[DFT-PBEsol] orthorhombic aluminium niobate (space group Imm2), biaxially strained by +1% in the (001) plane: volume = 17 Å³/atom
[revTPSS] tetragonal SnFe₄Ti₂C (space group P4/mmm), 4 GPa: volume = 11 Å³/atom